cubic Y2O3, N_O center, charge +2, spin 1/2, about C1 symmetry, nucleus: N with 1 O at 1.38 Å and 3 Y at 2.30 to 2.58 Å, part of the defect and with the most spin | DD-PBE0 on HSE06 geometries | ¹⁴N isotropic hyperfine coupling constant 21.4 MHz | ¹⁴N dipolar HFCC A_dip (A∥ = A_iso + 2A_dip) 34.7 MHz | ¹⁴N nuclear quadrupole coupling constant -7.59 MHz | Voronoi atomic spin population ρ 0.707 electrons
Ru (space group P63/mmc), free-standing 0.47 nm diameter [10-10] nanowire, 6 atoms per repeat | r²SCAN (remark: not checked against measurements; magnetic here, unlike the bulk, perhaps spuriously) | per-atom excess energy E_exc vs. bulk (0 K) 2.399 eV per atom | surface excess energy based on nominal area at 0 K 3.33 J m⁻²
N_O in amorphous In-Ga-Zn-O (In:Ga:Zn = 10:1:1), original O-site coordination: 1 Zn + 3 In at 2.03, 2.13, 2.16 and 2.37 Å, respectively | r²SCAN (remark: a learned potential made the glass; not checked against measurements, and a related check on crystals missed; a single hole may be bound too weakly; one site in one model; includes a lasting rearrangement of the glass) | (0/1+) level's depth below the conduction band minimum 0.24 eV | (0/1+) level relative to the valence band maximum 0.76 eV
hydroxylated monoclinic HfO2(001), with 7.6 bridging OH per nm², after replacing 7.6 OH per nm² by Br, removal of one surface atom as HfBr4(g), 1.05 nm² cell | rev-vdW-DF2//r²SCAN+rVV10 (remark: not checked against measurements; an upper bound) | E_rem, lowest value among the sites found, any ligands sourced from the surface 1.90 eV
O-loss channel forming NF⁻ in DEA to gaseous FNO | CCSD(T)//ωB97X-D3(BJ) (remark: not checked against measurements) | thermochemical threshold at 0 K 5.53 eV
C14 MgIr2, at the r2SCAN equilibrium geometry | r²SCAN + SOC + Boltzmann transport with a constant mean free path (remark: not checked against measurements) | transverse orbital magnetoresistance ratio averaged over three axes for field times mean free path of 100 T nm 0.72 % | transverse orbital magnetoresistance ratio averaged over three axes for field times mean free path of 1000 T nm 28 % | relative resistivity change from orbital motion in a longitudinal magnetic field, averaged over three axes at Bℓ = 100 T nm 0.22 % | relative resistivity change from orbital motion in a longitudinal magnetic field, averaged over three axes at Bℓ = 1000 T nm 8.5 %
Cl-adatom-covered HfSi(210) (Si-terminated, axes b < c < a), slab area 1.07 × 10⁻¹⁴ cm² per cell | harmonic free energies on r²SCAN+rVV10//rev-vdW-DF2 (remark: not checked against measurements; rough, and ignores reactions) | equilibrium θ under Cl2 (10 Pa, 200 °C) 11.2 per nm²
wurtzite GaN co-doped with Zn (16.7% of cation sites) and Hf (16.7% of cation sites), stress-free, Ga32Zn8Hf8N48 SQS supercell, one configuration, monodomain | r²SCAN (remark: not checked against measurements) | e33 1.47 C/m2 | e31 -0.48 C/m2 | e15 -0.25 C/m2 | effective piezoelectric stress coefficient e31,f of a clamped film -1.08 C/m2
Si0.5Ge0.5(100)-(2×1), with one H on each dimer atom, 1.22 nm² cell | HSE06-D3(BJ)//r²SCAN+rVV10 (remark: one random arrangement of the alloy) | slab highest occupied molecular orbital (HOMO) energy, E − E_vac -5.27 eV | lowest unoccupied state of the slab, referenced to vacuum -3.20 eV
amorphous SiO2, one HCl molecule, at one cell's lowest site, centred 3.21 Å from the nearest atom of the undisturbed glass, closest contact H to O 2.01 Å | r²SCAN+rVV10 (remark: not checked against measurements; a learned potential made the glass) | insertion energy (from the gas phase, negative when bound) -0.47 eV | ZPE term in the dissolution energy 0.05 eV
the reaction Hf(HCl)(NH2)Cl3* → Hf(NH2)Cl3* + HCl* on Hf/N-terminated HfN(100) | harmonic transition-state theory on r²SCAN+rVV10//rev-vdW-DF2 (remark: the same calculation in rev-vdW-DF2 missed its lab check on barriers; the program warned about an electronic state; freeing the products takes more than this barrier; a reactant or product has no intact minimum) | log10 k_fwd (s⁻¹) at 200 °C 9.6 | log10 k_fwd (s⁻¹) at 300 °C 10.1 | log10 k_fwd (s⁻¹) at 400 °C 10.4
wurtzite GaN (space group P6_3mc), Mg_Ga-V_N complex, most favourable atomic arrangement for each defect charge | HSE (remark: not checked against measurements) | Ω_rel at q = 0 0.6 Å^3 | dE_f/dε for biaxial strain in the (001) plane, tension positive, q = 0 -7 meV/% | strain derivative of the defect formation energy under uniaxial tension along [100], charge state 0 -2 meV/%
N_i at the (110) twin boundary in NiSi (MnP structure), solute concentration per unit boundary area: 1.47 nm⁻² | RPBE (remark: not checked against measurements) | E_seg at the most stable site vs. the same site type in bulk NiSi (negative if bound) -0.56 eV
bare (101) surface of anatase TiO2, reaction HfCl4 → HfCl3* + Cl* (dissociative adsorption), slab model with a 1.16 nm² lateral cell | ωB97M-V//r²SCAN+rVV10 (remark: not checked against measurements) | adsorption energy of the reactant before it reacts (negative values mean binding) -2.72 eV | E_rxn (product vs. separated reactants) -1.93 eV | energy change from the separated reactants to the product, at the best site located -2.22 eV
In_3 cluster on the clean α-Al2O3(0001) surface, lowest in energy among the heaped or upright isomers | r²SCAN+rVV10 (remark: the heaped form may be barely stable, or a saddle) | minimum In-In interatomic distance in the cluster 2.91 angstrom | nearest-neighbor distance to a surface O atom 2.29 angstrom | net Bader charge of the cluster 0.43 e | net Hirshfeld spin moment of the cluster 0.9 μ_B | adhesion energy of the cluster to the support, without cluster relaxation energy (positive = attractive) 2.05 eV
a 6-layer stack of BN in Ab Bc Ab Bc Ab Bc stacking, sites lettered from the bottom, anions in capitals | DFT-LDA (remark: not checked against measurements) | site-averaged electrostatic potential difference φ_2 − φ_1 (layers indexed bottom to top) 157.5 mV | site-averaged electrostatic potential difference φ_3 − φ_2 (layers indexed bottom to top) -136.5 mV | site-averaged electrostatic potential difference φ_4 − φ_3 (layers indexed bottom to top) 136.6 mV | site-averaged electrostatic potential difference φ_5 − φ_4 (layers indexed bottom to top) -136.7 mV | site-averaged electrostatic potential difference φ_6 − φ_5 (layers indexed bottom to top) 126.3 mV